Within HSE06@PBE, anti-K2NiF4-type Ca$_4$As$_2$O (uniaxial strain ε = +2% along [001]) is found to have a theoretical minimum vertical band gap of 2.373 eV.
Within GW (G0W0 from PBE), ordered W$_{0.25}$Mo$_{0.75}$S$_2$ (Cm, no. 8) is found to have a theoretical minimum vertical band gap of 1.911 eV.
LiBSiO$_4$ (I$\bar{4}$, no. 82) (lattice parameters set to LiBGeO$_4$ values) was studied in HSE06@PBE, where its theoretical minimum vertical band gap equals 8.264 eV.
ordered Si$_{0.5}$Ge$_{0.5}$ (Cm, no. 8) (uniaxial strain ε = +3% along [100]) was studied in HSE06@PBE, where its theoretical minimum vertical band gap equals 0.762 eV.